Computed values

Si0.5Ge0.5(100)-(2×1), with one H on each dimer atom, etch step (*Si)2SiH2 → the surface without it + SiH2(g) (SiH2 leaving; once the site has reacted with 1 H2), at the Si that starts bonded to H at 1.49, H at 1.49, Si at 2.35 and Si at 2.35 Å, whose 2.35 Å bond breaks, 1.22 nm² cell
functional: r2SCAN+rVV10
remark: this method missed its lab check on barriers; no saddle was found; one random arrangement of the alloy
activation energy barrier: 4.93 eV